First-principles data

We ran r2SCAN meta-GGA on TaWTiRu [F-43m, No. 216] and found that its Debye temperature ΘD from the average sound velocity is 320.4 K.

When ZrTaCu2 [P-6m2, No. 187] is calculated with WC, the electronic DOS in a window of about ±0.2 eV centered on the Fermi energy is 0.627 states/eV per atom.